{"formula": "LiCoAs", "sg": "P4/nmm", "case": "neutral C interstitial, 24-atom cell", "xc": "PBEsol", "largest shift of a host atom [Å]": 0.930}
{"formula": "Sn2Si4C5Ge", "sg": "#8", "case": "C_i^0 defect, 36-atom cell", "xc": "r²SCAN", "largest shift of a host atom [Å]": 0.644}
{"formula": "titanium rhenium boride Ti2ReB2", "sg": "#127", "case": "B_i^0 defect, 30-atom cell", "xc": "PBEsol", "largest shift of a host atom [Å]": 0.307}
{"formula": "GaSBr", "sg": "#59", "case": "Br_i^0 defect, 24-atom cell", "xc": "PBE+D3(BJ)", "largest shift of a host atom [Å]": 1.773}
{"formula": "NbSSe", "sg": "#187", "case": "S_i^0 defect, 36-atom cell", "xc": "PBE+D3(BJ)", "largest shift of a host atom [Å]": 2.045}
{"formula": "HfTiO4", "sg": "P21/m", "case": "neutral O vacancy (2-fold site), 24-atom cell", "xc": "PBE", "largest shift of a host atom [Å]": 0.284}
{"formula": "Ti-Cd-Pb compound Ti2CdPb", "sg": "#139", "case": "Cd_i^0 defect, 32-atom cell", "xc": "PBE", "largest shift of a host atom [Å]": 0.819}
{"formula": "BiSb3Se2Te4", "sg": "#8", "case": "Te_i^0 defect, 30-atom cell", "xc": "PBE+D3(BJ)", "largest shift of a host atom [Å]": 1.589}
{"formula": "B1 InN", "case": "In_i^0 defect, 32-atom cell", "xc": "PBEsol", "largest shift of a host atom [Å]": 0.563}
{"formula": "Li2ClBr", "sg": "#123", "case": "H_i^0 defect, 32-atom cell", "xc": "PBE", "largest shift of a host atom [Å]": 0.396}
{"formula": "hafnium zirconium oxide HfZr3O8", "sg": "#38", "case": "V_O^0 defect (site 2 of 6), 24-atom cell", "xc": "r²SCAN", "largest shift of a host atom [Å]": 0.086}
{"formula": "Hg4SeTe3", "sg": "#160", "case": "Hg_i^0 defect, 32-atom cell", "xc": "PBE", "largest shift of a host atom [Å]": 0.826}
{"formula": "Sc-Ni compound ScNi2", "sg": "#227", "case": "N_i^0 defect, 24-atom cell", "xc": "PBEsol", "largest shift of a host atom [Å]": 0.498}
{"formula": "CdZnSiO4", "sg": "I212121", "case": "neutral O vacancy (site 1 of 2), 28-atom cell", "xc": "PBEsol", "largest shift of a host atom [Å]": 0.603}
{"formula": "Ga2CS", "sg": "#160", "case": "Ga_i^0 defect, 28-atom cell", "xc": "PBEsol", "largest shift of a host atom [Å]": 0.243}
{"formula": "Ni", "case": "N_i^0 defect, 27-atom cell", "xc": "PBEsol", "largest shift of a host atom [Å]": 0.075}
{"formula": "θ-TaN", "sg": "#187", "case": "C_i^0 defect, under -1% of biaxial strain in the (0001) plane, 36-atom cell", "xc": "PBEsol", "largest shift of a host atom [Å]": 0.737}
{"formula": "tungsten titanium iridium oxide WTiIr2O8", "sg": "#71", "case": "H_i^0 defect, 24-atom cell", "xc": "r²SCAN", "largest shift of a host atom [Å]": 0.300}
{"formula": "Ta", "sg": "#229", "case": "C_i^0 defect, 32-atom cell", "xc": "PBEsol", "largest shift of a host atom [Å]": 0.397}
{"formula": "Bi2Al4O9", "sg": "Pbam", "case": "neutral H interstitial, 30-atom cell", "xc": "PBEsol", "largest shift of a host atom [Å]": 0.275}
{"formula": "magnesium indium aluminum oxide MgInAlO4", "sg": "#74", "case": "O_i^0 defect, 28-atom cell", "xc": "r²SCAN", "largest shift of a host atom [Å]": 0.821}
{"formula": "Pt2In3Ga", "sg": "P-4m2", "case": "neutral Ga interstitial, 24-atom cell", "xc": "PBE", "largest shift of a host atom [Å]": 0.213}
{"formula": "GaTlPAs", "sg": "#160", "case": "H_i^0 defect, 28-atom cell", "xc": "PBEsol", "largest shift of a host atom [Å]": 0.401}
{"formula": "titanium nitride Ti8N5", "sg": "#115", "case": "C_i^0 defect, 26-atom cell", "xc": "r²SCAN", "largest shift of a host atom [Å]": 2.897}
{"formula": "ScBAs2", "sg": "#8", "case": "O_i^0 defect, 36-atom cell", "xc": "PBE", "largest shift of a host atom [Å]": 0.698}
{"formula": "TiIrO4", "sg": "Cmmm", "case": "neutral H interstitial, 24-atom cell", "xc": "PBEsol", "largest shift of a host atom [Å]": 0.240}
{"formula": "Al4GeO8", "sg": "#12", "case": "Al_i^0 defect, 26-atom cell", "xc": "r²SCAN", "largest shift of a host atom [Å]": 1.917}
{"formula": "palladium tantalum niobium sulfide PdTaNbS6", "sg": "#8", "case": "Nb_i^0 defect, 27-atom cell", "xc": "PBE+D3(BJ)", "largest shift of a host atom [Å]": 0.126}
{"formula": "Pt2Si", "sg": "I4/mmm", "case": "neutral Pt interstitial, 24-atom cell", "xc": "PBEsol", "largest shift of a host atom [Å]": 0.237}
{"formula": "MgCo2S4", "sg": "Fd-3m", "case": "neutral Cu interstitial, 28-atom cell", "xc": "PBEsol", "largest shift of a host atom [Å]": 0.437}
{"formula": "Sn2S3Se", "sg": "#46", "case": "Se_i^0 defect, 24-atom cell", "xc": "PBE", "largest shift of a host atom [Å]": 1.370}
{"formula": "magnesium oxide MgO", "case": "O_i^0 defect, 54-atom cell", "xc": "r²SCAN", "largest shift of a host atom [Å]": 0.697}